Within r2SCAN, Hf₃PbO₈ (space group Immm) (-3% biaxial (001) strain at constant perpendicular cell length) is found to have a calculated band gap Eg of 2.6 eV.